First-principles data

With r2SCAN ΔSCF on r2SCAN+rVV10 geometries, we obtain for a surface O atom (bonded to H and Zr, and to Zr of the adsorbate; 0.2 Å above the adsorbate-free surface's top heavy atom) beside the adsorbed product of the step (O)2Zr(NEtMe)2* + H2O → (O)2Zr(NEtMe)(OH)* + HNEtMe (earlier: Zr(NEtMe)4 binds at O-H and loses NEtMe as HNEtMe, then the grafted group loses NEtMe as HNEtMe to another O-H) on (-111)-oriented monoclinic ZrO2 after surface hydroxylation (4.5 × 10¹⁴ OH/cm² in bridging sites) (surface coverage 0.75 nm⁻²) (remark: its lab check passed, but had no case like this; the product may have lower forms) an O 1s BE (vs. E_vac of the adsorbate-free surface, one-point calibration to experiment) of 536.13 eV, a XPS chemical shift of O 1s from the substrate component of 1.46 eV, an initial-state O 1s chemical shift referenced to the substrate signal of 0.49 eV and a final-state component of the O 1s CLS (referenced to the substrate line) of 0.97 eV.

With r2SCAN ΔSCF on r2SCAN+rVV10 geometries, we obtain for an O atom (bonded to H and C, and to Hf of the surface; donating an H bond to O) of intact adsorbed EtOH on hydroxylated monoclinic HfO2(001), with 7.6 bridging OH per nm² (coverage 0.95 per nm²) (remark: its lab check passed, but had no case like this) an O 1s BE (vs. E_vac of the adsorbate-free surface, one-point calibration to experiment) of 538.52 eV, a XPS chemical shift of O 1s from the substrate component of 3.22 eV, an initial-state O 1s chemical shift referenced to the substrate signal of 1.85 eV and a final-state component of the O 1s CLS (referenced to the substrate line) of 1.37 eV.